Calculated properties

- wurtzite Al₀.₇₅Sc₀.₂₅N with 2.08% Ca on the cation sublattice and 2.08% O on the anion sublattice, no applied stress, one SQS realization with cell contents Al₃₅Sc₁₂CaN₄₇O: r2SCAN+rVV10 volume per cation site 22.65 Å³, c/a ratio 1.551, mean internal parameter u 0.3915
- polar Pca2₁ phase of Hf₀.₅Zr₀.₅O₂ with 6.25 cat.% Sc and compensating vacancies on 1.56% of O sites, coherent with the (001) plane of the polar phase at -2% biaxial strain, in its own most stable orientation, one SQS supercell (Hf₁₅Zr₁₅Sc₂O₆₃): r2SCAN+rVV10 volume per cation site 33.39 Å³, mean in-plane stress (positive if tensile) -1.3 GPa
- wurtzite AlN containing 16.7 at.% yttrium relative to total cations, biaxially strained (+3%) (0001) film, single Al₄₀Y₈N₄₈ SQS, coherent polarization reversal through the layered hexagonal phase: r2SCAN+rVV10 volume per cation site (at the transition state) 21.41 Å³, c/a ratio (at the transition state) 1.351, theoretical band gap (at the transition state) 2.47 eV
- polar Pca2₁ phase of Hf₀.₅Zr₀.₅O₂ with 3.12 cat.% Ca and compensating vacancies on 1.56% of O sites, film orientation (111), +3% biaxial strain, single quasi-random Zr₁₆Hf₁₅CaO₆₃ supercell, lowest unconstrained path located for switching 32 formula units: r2SCAN+rVV10 (remark: the saddle is unconfirmed) volume per cation site (at the transition state) 34.37 Å³, theoretical band gap (at the transition state) 4.45 eV
- polar orthorhombic (Pca21) HfO2 with Ba on 3.12% of the cation sites and compensating vacancies on 1.56% of the O sites, (111) film at +1% biaxial strain, one quasi-random Hf31BaO63 cell, uniform polarization reversal with the polar and spacer layers swapping roles: r2SCAN+rVV10 volume per cation site (at the transition state) 35.30 Å³, theoretical band gap (at the transition state) 4.63 eV
- polar Pca2₁ phase of ZrO₂ with 6.25 cat.% Sc and compensating vacancies on 1.56% of O sites, (111)-oriented film at -1% epitaxial strain, biaxial, one Zr₃₀Sc₂O₆₃ special quasirandom structure, uniform switching in which polar layers become spacers and vice versa: r2SCAN+rVV10 volume per cation site (at the transition state) 33.56 Å³, theoretical band gap (at the transition state) 4.20 eV
- P42/nmc tetragonal HfO₂, Gd on 6.25% of cation sites, compensating O vacancies on 1.56% of O sites, coherent with the (001) plane of the polar phase at -3% biaxial strain, in its own most stable orientation, one SQS supercell (Hf₃₀Gd₂O₆₃): r2SCAN+rVV10 volume per cation site 32.43 Å³, mean in-plane stress (positive if tensile) -10.1 GPa
- ZrO₂, orthorhombic Pbca, antipolar, V_O site fraction 1.56%, uncompensated, fully relaxed Zr₃₂O₆₃ supercell: r2SCAN+rVV10 volume per cation site 33.59 Å³
- Sn-doped t-Hf₀.₅Zr₀.₅O₂ (P42/nmc, 6.25% Sn on cation sites), coherent with the (001) plane of the polar phase at -2% biaxial strain, in its own most stable orientation, one SQS supercell (Hf₁₅Zr₁₅Sn₂O₆₄): r2SCAN+rVV10 (remark: the tetragonal cell is distorted, and is tetragonal only on average) volume per cation site 33.33 Å³, mean in-plane stress (positive if tensile) -3.8 GPa
- wurtzite AlN containing 33.3 at.% scandium relative to total cations, (0001) film, equibiaxial strain +3%, one SQS realization, cell contents Al₃₂Sc₁₆N₄₈: r2SCAN+rVV10 volume per cation site 23.32 Å³, c/a ratio 1.420, mean internal parameter u 0.4168, mean in-plane stress (positive if tensile) 7.2 GPa
- La/Nb co-substituted Pca2₁ ZrO₂ (La on 3.12% of cation sites, Nb on 3.12% of cation sites), σ = 0, Zr₃₀LaNbO₆₄ SQS (one configuration), homogeneous P reversal through Pbcm, O anions traversing the metal planes: r2SCAN+rVV10 volume per cation site (at the transition state) 33.38 Å³, theoretical band gap (at the transition state) 3.69 eV
- aluminum and tantalum co-doped ZrO₂, monoclinic P21/c polymorph, 6.25% and 6.25% of cation sites respectively, coherent with the (001) plane of the polar phase at 0% biaxial strain, in its own most stable orientation, one SQS supercell (Zr₂₈Al₂Ta₂O₆₄): r2SCAN+rVV10 volume per cation site 34.37 Å³, mean in-plane stress (positive if tensile) 1.2 GPa
- polar orthorhombic (Pca21) ZrO₂ with Si on 6.25% of the cation sites, -3% biaxially strained (001) film, disorder represented by a single Zr₃₀Si₂O₆₄ SQS, concerted polarization flip via Pbcm as the oxygens pass between cations from one side of their plane to the other: r2SCAN+rVV10 volume per cation site (at the transition state) 32.23 Å³, theoretical band gap (at the transition state) 4.12 eV
- antipolar Pbca phase of HfO₂ with Sr substituted on 3.12% of the cation sites and 1.56% of the O sites vacant for charge compensation, coherent with the (111) plane of the polar phase at -1% biaxial strain, in its own most stable orientation, one SQS supercell (Hf₃₁SrO₆₃): r2SCAN+rVV10 volume per cation site 32.90 Å³, mean in-plane stress (positive if tensile) -2.9 GPa
- Ga-doped monoclinic ZrO₂ (P21/c) with Ga on 6.25% of cation sites and charge-compensating vacancies on 1.56% of O sites, coherent with the (001) plane of the polar phase at +3% biaxial strain, in its own most stable orientation, one SQS supercell (Zr₃₀Ga₂O₆₃): r2SCAN+rVV10 volume per cation site 35.50 Å³, mean in-plane stress (positive if tensile) 3.9 GPa
- wurtzite ZnO containing 16.7 at.% magnesium relative to total cations, (0001) film, equibiaxial strain -2%, one SQS realization, cell contents Zn₄₀Mg₈O₄₈: r2SCAN+rVV10 volume per cation site 22.96 Å³, c/a ratio 1.669, mean internal parameter u 0.3707, mean in-plane stress (positive if tensile) -4.5 GPa